Na$_3$Mg$_2$SbO$_6$ [C2/m] / r²SCAN / calculated minimum direct energy gap: 4.29 eV
Cu$_2$Ti$_4$O$_9$ [P$\bar{1}$], treated as non-magnetic / r²SCAN / calculated minimum direct energy gap: 1.32 eV
InO(NO$_3$) [Aem2] / HSE06 / calculated minimum direct energy gap: 3.43 eV / bandgap calculated with spin–orbit coupling (SOC): 3.38 eV
YMgBePN$_4$ [I$\bar{4}$] / HSE06 / calculated minimum direct energy gap: 4.97 eV / bandgap calculated with spin–orbit coupling (SOC): 4.73 eV
LaBiAl2O6 [R3] / HSEsol / calculated minimum direct energy gap: 4.75 eV / bandgap calculated with spin–orbit coupling (SOC): 4.01 eV / volumetric mass density: 7.77 g cm⁻³ / signed distance to the hull of all other phases (positive above): 26 meV atom⁻¹
MgBeF$_4$ [Ia$\bar{3}$d] / HSE06 / calculated minimum direct energy gap: 9.70 eV
KRhSe2 [R-3m] / HSE06 / calculated minimum direct energy gap: 1.95 eV / volumetric mass density: 5.47 g cm⁻³
KYZrO4 [P-421m] / HSE06 / calculated minimum direct energy gap: 5.12 eV
CuAu-ordered InAlAs$_2$ / r²SCAN / calculated minimum direct energy gap: 1.16 eV
HfW$_3$Cl$_{10}$ [R$\bar{3}$] / HSE06 / calculated minimum direct energy gap: 4.24 eV
Li$_3$N [P6$_3$/m] / HSE06 / calculated minimum direct energy gap: 0.23 eV
TlPt2Se3 [P-3m1] / HSE06 / calculated minimum direct energy gap: 1.12 eV / bandgap calculated with spin–orbit coupling (SOC): 0.92 eV
CaMnSiO$_5$ [C2/c] / HSE06 / calculated minimum direct energy gap: 3.42 eV
Cs3Ag2H4Br4F5 [P-42m] / HSE06 / calculated minimum direct energy gap: 3.95 eV / bandgap calculated with spin–orbit coupling (SOC): 3.84 eV
TlBa$_6$Ru$_2$Nb$_3$O$_{18}$ [P$\bar{3}$m1] / HSE06 / calculated minimum direct energy gap: 1.06 eV
CaY2O4 [Fd-3m] / HSE06 / calculated minimum direct energy gap: 5.93 eV / bandgap calculated with spin–orbit coupling (SOC): 5.81 eV